Compound	Symmetry	Functional	Result
hexagonal Rh3PuB2	P6/mmm	DFT (r2SCAN)	B 2p orbital occupancy per atom 2.3; EF-referenced center of mass of the occupied B 2p partial DOS -4.64 eV
NaAgPb2I6	R3	r²SCAN+rVV10	Ag 4d orbital occupancy per atom 10; centre of gravity of the occupied Ag 4d states with respect to the top of the valence band -2.53 eV; Pb 6s orbital occupancy per atom 2.0; centre of gravity of the occupied Pb 6s states with respect to the top of the valence band -7.12 eV; Pb 6p orbital occupancy per atom 1.6; I 5p orbital occupancy per atom 5.4
cubic Pb2Hg4O19N6	Fd-3m	DFT (r2SCAN)	Pb 6s orbital occupancy per atom 2.0; centre of gravity of the occupied Pb 6s states with respect to the top of the valence band -4.82 eV; Pb 6p orbital occupancy per atom 0.8; centre of gravity of the occupied Pb 6p states with respect to the top of the valence band -3.70 eV; Hg 5d orbital occupancy per atom 9.9; centre of gravity of the occupied Hg 5d states with respect to the top of the valence band -4.82 eV
Mo3Rh2N	P4132	DFT (r2SCAN)	Mo 4d orbital occupancy per atom 4.9; EF-referenced center of mass of the occupied Mo 4d partial DOS -2.95 eV; Rh 4d orbital occupancy per atom 8.1; EF-referenced center of mass of the occupied Rh 4d partial DOS -3.15 eV; N 2p orbital occupancy per atom 4.0; EF-referenced center of mass of the occupied N 2p partial DOS -6.16 eV